First-principles data

[LAK on r2SCAN geometries] amorphous InGaZnO₄ (a-InGaZnO₄), O atom (bonded to 1 In, 1 Ga and 1 Zn; 3.92 Å from the defect) at interstitial H (charge -1; as H on metal; nearest metals Zn at 1.7 Å, Zn at 1.7 Å, Zn at 2.6 Å, Zn at 2.8 Å and Zn at 3.3 Å) (remark: such values missed their lab check; a learned potential made the glass; usually not the lowest form at this charge; includes a lasting rearrangement of the glass; the sign means little, as η is near 1): C_Q (e²qQ/h) of ¹⁷O = 5.04 MHz